Simulation summary

* trigonal GaInCo6Sc4 (No. 164): DFT-HSE06 (remark: doubtful: it relaxed to a cell whose proportions differ from the given one's by over 8%) volume per atom 16 Å³/atom
* trigonal ReAgKBr6 (No. 149): DFT-HSE06 volume per atom 35 Å³/atom
* Ti2VC (P63/mmc): PET-OMat-S (machine-learned potential) volume per atom 13 Å³/atom
* monoclinic Nb2Al2C3 (No. 12): PET-OMAD-S (machine-learned potential) volume per atom 12 Å³/atom
* Mo2P3 (Amm2): DFT-r2SCAN volume per atom 16 Å³/atom
* monoclinic Al5P2As2Sb (No. 8): DFT-PBEsol volume per atom 23 Å³/atom
* tetragonal Ag4Au4Pd (No. 139): EAM (force field) volume per atom 17 Å³/atom
* Ni8N (Fm-3m): DFT-PBEsol volume per atom 10 Å³/atom